Simulation summary

Task: estimate the r2SCAN+rVV10 result for Ag2BiAlSe4 (Pmn21).
Answer: modulus of rigidity 10.2 GPa, elastic modulus 28.2 GPa, Poisson's ratio 0.39, mass density 5.95 g/cm^3, inverse volume compressibility 34.0 GPa and universal anisotropy index A^U 1.6

Task: estimate the r2SCAN meta-GGA result for La4InAl (C2/m).
Answer: modulus of rigidity 22.6 GPa, elastic modulus 56.5 GPa, Poisson's ratio 0.25, mass density 6.20 g/cm^3, inverse volume compressibility 36.0 GPa and universal anisotropy index A^U 0.54

Q: What does r2SCAN+rVV10 give for C9H7N7 (Pc)?
A: The modulus of rigidity is 7.2 GPa, the elastic modulus is 19.2 GPa, the Poisson's ratio is 0.33, the mass density is 1.65 g/cm^3, the inverse volume compressibility is 16.6 GPa and the universal anisotropy index A^U is 9.1.

Task: estimate the r2SCAN meta-GGA result for Pb2As3O6Br (P21/m).
Answer: modulus of rigidity 13.4 GPa, elastic modulus 34.8 GPa, Poisson's ratio 0.30, mass density 5.87 g/cm^3, inverse volume compressibility 24.8 GPa and universal anisotropy index A^U 2.3

Q: What does r2SCAN+rVV10 give for C11H11NO2 (P21)?
A: The modulus of rigidity is 6.7 GPa, the elastic modulus is 17.1 GPa, the Poisson's ratio is 0.28, the mass density is 1.43 g/cm^3, the inverse volume compressibility is 13.0 GPa and the universal anisotropy index A^U is 1.2.

Q: What does r2SCAN meta-GGA give for Na2PtO3 (Fddd)?
A: The modulus of rigidity is 65.4 GPa, the elastic modulus is 165 GPa, the Poisson's ratio is 0.26, the mass density is 7.20 g/cm^3, the inverse volume compressibility is 115 GPa and the universal anisotropy index A^U is 0.41.

Q: What does r2SCAN meta-GGA give for BaCaF4 (I41/amd)?
A: The modulus of rigidity is 28.6 GPa, the elastic modulus is 75.7 GPa, the Poisson's ratio is 0.33, the mass density is 4.26 g/cm^3, the inverse volume compressibility is 71.9 GPa and the universal anisotropy index A^U is 0.20.

Task: estimate the r2SCAN meta-GGA result for Ca2RuO4 (Pbca).
Answer: modulus of rigidity 50.6 GPa, elastic modulus 135 GPa, Poisson's ratio 0.34, mass density 4.56 g/cm^3, inverse volume compressibility 136 GPa and universal anisotropy index A^U 1.2

Q: What does r2SCAN meta-GGA give for La2Zn3Si (Fmmm)?
A: The modulus of rigidity is 39.4 GPa, the elastic modulus is 99.0 GPa, the Poisson's ratio is 0.26, the mass density is 6.11 g/cm^3, the inverse volume compressibility is 65.9 GPa and the universal anisotropy index A^U is 0.78.

Q: What does r2SCAN meta-GGA give for Sr5Zn3 (P4/mmm)?
A: The modulus of rigidity is 13.7 GPa, the elastic modulus is 33.7 GPa, the Poisson's ratio is 0.23, the mass density is 3.72 g/cm^3, the inverse volume compressibility is 20.9 GPa and the universal anisotropy index A^U is 0.17.

Measurements on NiI2 (R-3m) find a density of 5.83 g/cm³ (hexagonal) and a bulk modulus of 27.7 GPa (300 K, Birch-Murnaghan fit, high-pressure X-ray diffraction).
Q: What does r2SCAN+U+rVV10 give for CdCl2-type NiI2?
A: The modulus of rigidity is 15.0 GPa, the elastic modulus is 37.3 GPa, the Poisson's ratio is 0.24, the mass density is 5.79 g/cm^3, the inverse volume compressibility is 20.5 GPa and the universal anisotropy index A^U is 3.1.

Q: What does r2SCAN meta-GGA give for TiTaAl (Pnma)?
A: The modulus of rigidity is 72.4 GPa, the elastic modulus is 187 GPa, the Poisson's ratio is 0.29, the mass density is 8.43 g/cm^3, the inverse volume compressibility is 148 GPa and the universal anisotropy index A^U is 0.35.

Task: estimate the r2SCAN meta-GGA result for Ca2PtN2 (I4/mmm).
Answer: modulus of rigidity 55.8 GPa, elastic modulus 140 GPa, Poisson's ratio 0.25, mass density 6.27 g/cm^3, inverse volume compressibility 91.0 GPa and universal anisotropy index A^U 0.50

Task: estimate the r2SCAN meta-GGA result for Ca3Pd4Ga7 (C2/m).
Answer: modulus of rigidity 31.2 GPa, elastic modulus 83.3 GPa, Poisson's ratio 0.34, mass density 6.63 g/cm^3, inverse volume compressibility 85.2 GPa and universal anisotropy index A^U 0.28

Q: What does r2SCAN meta-GGA give for Ti4MnRh3 (P4/mmm)?
A: The modulus of rigidity is 63.4 GPa, the elastic modulus is 172 GPa, the Poisson's ratio is 0.36, the mass density is 8.09 g/cm^3, the inverse volume compressibility is 205 GPa and the universal anisotropy index A^U is 0.46.

Q: What does r2SCAN meta-GGA give for CaPtAuAl5 (Imm2)?
A: The modulus of rigidity is 52.2 GPa, the elastic modulus is 133 GPa, the Poisson's ratio is 0.27, the mass density is 6.35 g/cm^3, the inverse volume compressibility is 95.0 GPa and the universal anisotropy index A^U is 0.06.

Q: What does r2SCAN meta-GGA give for Co2SbTe (P-6m2)?
A: The modulus of rigidity is 51.6 GPa, the elastic modulus is 129 GPa, the Poisson's ratio is 0.25, the mass density is 8.34 g/cm^3, the inverse volume compressibility is 86.8 GPa and the universal anisotropy index A^U is 0.02.

Task: estimate the r2SCAN meta-GGA result for CaScPd2Ga2 (P-3m1).
Answer: modulus of rigidity 28.4 GPa, elastic modulus 75.9 GPa, Poisson's ratio 0.34, mass density 6.21 g/cm^3, inverse volume compressibility 70.4 GPa and universal anisotropy index A^U 0.49

Q: What does r2SCAN meta-GGA give for Sr3Ag2O5 (Immm)?
A: The modulus of rigidity is 50.8 GPa, the elastic modulus is 130 GPa, the Poisson's ratio is 0.28, the mass density is 6.05 g/cm^3, the inverse volume compressibility is 93.6 GPa and the universal anisotropy index A^U is 1.5.

Task: estimate the r2SCAN+rVV10 result for C8H8Cl2N4 (P-1).
Answer: modulus of rigidity 6.4 GPa, elastic modulus 16.4 GPa, Poisson's ratio 0.29, mass density 1.69 g/cm^3, inverse volume compressibility 12.6 GPa and universal anisotropy index A^U 2.0

Task: estimate the r2SCAN meta-GGA result for PbTi2O5 (Pmmn).
Answer: modulus of rigidity 36.7 GPa, elastic modulus 89.9 GPa, Poisson's ratio 0.23, mass density 5.78 g/cm^3, inverse volume compressibility 29.0 GPa and universal anisotropy index A^U 5.4

Task: estimate the r2SCAN meta-GGA result for Y4Mg3Ga (P4/mmm).
Answer: modulus of rigidity 30.1 GPa, elastic modulus 75.0 GPa, Poisson's ratio 0.25, mass density 3.93 g/cm^3, inverse volume compressibility 49.1 GPa and universal anisotropy index A^U 2.2

Q: What does r2SCAN meta-GGA give for ZnAlAsSe (R3m)?
A: The modulus of rigidity is 37.5 GPa, the elastic modulus is 95.5 GPa, the Poisson's ratio is 0.27, the mass density is 4.49 g/cm^3, the inverse volume compressibility is 69.8 GPa and the universal anisotropy index A^U is 0.63.

Task: estimate the r2SCAN meta-GGA result for Ba2Mg6In3 (P-62m).
Answer: modulus of rigidity 15.9 GPa, elastic modulus 40.8 GPa, Poisson's ratio 0.28, mass density 3.79 g/cm^3, inverse volume compressibility 31.5 GPa and universal anisotropy index A^U 0.11